Crystal; Case; Functional; Result
homogeneous gas reaction Ga(C2H5)3 + CH3 → Ga(CH3CH)(C2H5)2 + CH4 (abstraction route); -; ωB97X-D3(BJ); "C–H bond distance (reacting bond, first reactant) 1.11 Å; MBO(C–H) for the reacting bond in the first reactant 0.92; atomic charge of Ga in the first reactant from Hirshfeld population analysis 0.50 e; reaction-centre C charge in the first reactant by Hirshfeld partitioning -0.23 e"
TS(Ti(CH3)Cl3 + H → Ti(CH2)Cl3 + H2, gas-phase abstraction); doublet-state reaction; ωB97X-D3(BJ); "d(C–H) of the breaking bond 1.32 Å; Mayer bond order for the C-H bond being cleaved 0.48; forming-bond distance r(H–H) 0.96 Å; Mayer bond order of the forming H-H bond 0.48"